DFT results

Formula; Symmetry; Functional; Remark; NbO–NbN mixing energy (Pm-3m endmembers as reference) [meV atom⁻¹]
Nb3ON2; P4/mmm, tetragonal; DFT-HSE06; doubtful: it includes the strain energy of another functional's geometry; -109.8